DFT results

formula	space group	method	result	experimental value
IrP₂	P2₁/c, No. 14	HSE06 hybrid DFT	calculated VBM–CBM gap 1.2 eV	optical gap = 1.0 eV (arsenopyrite, powder, 295 K, approximate, diffuse reflectance)
NaNbBr3Cl5	P1	HSE06 hybrid DFT	calculated E_g^dir 2.37 eV	-
SrPbGeSe4	Ama2	r2SCAN meta-GGA	atomic volume 29 Å3/atom	-
Hg₂Pt	P4/mmm, No. 123	GGA-PBEsol	relative temperature coefficient of the electron-phonon resistivity, d(ln ρ)/dT, at 300 K 0.34 % per K	-
SnCsCl₃	R3m, No. 160	r2SCAN, of the electrons alone	birefringence δ 0.060; index of refraction (n) 2.125	-
CaLi₅	P6/mmm, No. 191	r2SCAN meta-GGA	volumetric mass density 0.82 g/cm3; decomposition energy (negative if stable) 32 meV per atom; cohesive energy (E_coh) 1.64 eV/atom; density of states at the Fermi level 0.52 per eV per atom	-
CaIn7Sn	Fmm2	r2SCAN meta-GGA	atomic volume 27 Å3/atom	-
Pd₃SrH₂	R3̄m, No. 166	r2SCAN meta-GGA	electron-phonon resistivity at 300 K 18 μΩ cm	-
NiLi₂P₂	P2₁/c, No. 14	r2SCAN meta-GGA	ΔE_f -0.7 eV/atom	-
NaMo6S8	P-3	r2SCAN meta-GGA	volumetric mass density 5.64 g/cm3; decomposition energy (negative if stable) 161 meV per atom; cohesive energy (E_coh) 4.63 eV/atom; density of states at the Fermi level 0.64 per eV per atom	-
ZnIn2Se4	I-4	r2SCAN, of the electrons alone, at long wavelengths	birefringence δ 0.007; index of refraction (n) 2.623	-
Sn₃Mg₅Sr	P4/mmm, No. 123	r2SCAN meta-GGA	net magnetic moment μ 0.0 Bohr magnetons per atom	-